{"compound": "Ca2Pd2In3", "system": "(110) thin film, with a thickness of about 8 Å, orientation given in the ordered crystal's own axes", "method": "PBEsol", "average DOS within approximately ±0.2 eV of the Fermi level [states/eV per atom]": 0.509}
{"compound": "VW8(100) surface", "space_group": "I4/mmm, no. 139", "system": "18.8 Å thick", "method": "r2SCAN+rVV10", "average DOS within approximately ±0.2 eV of the Fermi level [states/eV per atom]": 0.578}
{"compound": "BaPdZn2(001) surface", "space_group": "Cmcm, no. 63", "system": "3.8 Å thick", "method": "r2SCAN+SOC", "average DOS within approximately ±0.2 eV of the Fermi level [states/eV per atom]": 0.209}
{"compound": "CaPt2Ga2", "space_group": "I4/mmm", "method": "MS-B86bl", "average DOS within approximately ±0.2 eV of the Fermi level [states/eV per atom]": 0.422}